At the r2SCAN level, CaCoCrVSe6 (P1) shows an atomic volume of 21 Å^3/atom. At the r2SCAN level, ZrMo2O5 (P1) shows a maximum atomic magnetic moment μ_max of 0.33 μ_B, a magnetic polarization J of 0.00 T and a magnitude of the spin polarization at the Fermi level of 6 %. At the r²SCAN+rVV10 level, AgP3 (I-42d) (spin polarisation off) shows a crystal density of 4.33 g/cm^3 and a cohesive energy per atom of 3.36 eV per atom. Measurements on AgP3 (phase not stated) find a density of 3.881 g/cm³. According to r²SCAN+rVV10, RuO3 (R-3c) has a crystal density of 5.78 g/cm^3, a cohesive energy per atom of 4.62 eV per atom and a N(E_F) of 0.406 per eV per atom. At the r2SCAN level, the (10-17) facet of Y2Mn3Ge (R-3m) shows a surface formation energy of 1.2 J m⁻². According to r²SCAN+rVV10, Mn3Se2S (P63/mmc) has a ΔH_f of -1.0 eV per atom. According to r²SCAN+rVV10, antiperovskite Sr3SnO (Pm-3m) has a crystal density of 4.92 g/cm^3, a formation energy ΔE_cp relative to the most competing phases of -65 meV/atom, a cohesive energy per atom of 4.17 eV per atom and a N(E_F) of 0.00 per eV per atom. In experiments on it, the density is 4.78 g/cm³ (perovskite type). At the r²SCAN+rVV10 level, the (310) facet of LiCr4Se5 (I4/m) shows a surface formation energy of 0.6 J m⁻². According to r2SCAN, VCrGaN (Pmma) has a net magnetization of 0.0 μB/atom. According to r²SCAN+D4, Bi2PoTeSe (P2/m) has a shear modulus of 17 GPa and a tensile modulus of 43 GPa. At the HSE06 level, Te2SeO9 (P-3c1) shows a calculated band-gap energy of 2.7 eV. According to r2SCAN, W3Al8 (C2/m) has a shear modulus of 121 GPa and a tensile modulus of 290 GPa. At the r2SCAN level, Ti2RuO6 (P21/c) shows a calculated band-gap energy of 0.3 eV. At the r2SCAN level, LaW2N3 (P2/m) shows a ΔH_f of -0.8 eV per atom. At the r2SCAN level, MgPdC (P4/mmm) shows a ΔH_f of -0.1 eV per atom. At the r2SCAN level, Y2Cr3Sn5 (P4/mmm) shows a ΔH_f of -0.1 eV per atom. According to r2SCAN, TiVMn3Sn (P3m1) has an atomic volume of 15 Å^3/atom. At the r²SCAN+U level, BeMnO2 (P41212) shows a shear modulus of 59 GPa and a tensile modulus of 156 GPa. According to HSE06, AgZn2InSe4 (I-42m) has a calculated band-gap energy of 1.5 eV. According to r2SCAN, Fe2CoNi5Al4 (P-3m1) has an atomic volume of 12 Å^3/atom. At the the learned potential PET-MAD, at its own relaxed structure and not DFT's level, Sr3Nb3N7 (P4mm) shows a volume V after geometry optimisation with a machine-learned force field of 16.00 Å^3/atom, an E_f (MLIP energies, MLIP-relaxed geometries) of -1.217 eV per atom and a ΔE_MLIP vs. competing phases (all phases MLIP-relaxed) of 13 meV/atom. According to r2SCAN, Ca2OSe (Pmmm) has a crystal density of 3.55 g/cm^3, a formation energy ΔE_cp relative to the most competing phases of 60 meV/atom and a cohesive energy per atom of 5.09 eV per atom. According to r²SCAN+rVV10, CuMgAlTe3 (P21) has an atomic volume of 29 Å^3/atom. At the r²SCAN+rVV10 level, Sr2AgHgSnBi (P3m1) shows a ΔH_f of -0.7 eV per atom. According to r²SCAN+U, MgNiMnO4 (Cmmm) has a crystal density of 4.67 g/cm^3. According to r²SCAN+rVV10, CdTh5Se4 (I4/m) has an atomic volume of 27 Å^3/atom. At the HSE06 level, Co3B7O13Br (Cc) shows a calculated band-gap energy of 4.6 eV. According to r2SCAN, MnPdPt (P4/mmm) has a crystal density of 13.33 g/cm^3, a formation energy ΔE_cp relative to the most competing phases of -1 meV/atom, a cohesive energy per atom of 4.87 eV per atom and a N(E_F) of 0.61 per eV per atom. According to DD-r²SCANH, MgAl2O4 (magnesium aluminate) (I-42m) has a calculated band-gap energy of 8.0 eV. According to r2SCAN, PrZn3MnN4 (C2/m) has an atomic volume of 13 Å^3/atom. According to r2SCAN, the (10-13) facet of NaAgF2 (P63/mmc) has a surface formation energy of 0.6 J m⁻². According to r2SCAN, Au2RuO3 (P21/c) has a ΔH_f of -0.6 eV per atom.